Simulation summary

Formula  Space group  Theory  Compression modulus [GPa]
RbHfZr4O2N4  P-6m2  r2SCAN  189
Ta36InSi17C18  P-6m2  r2SCAN  234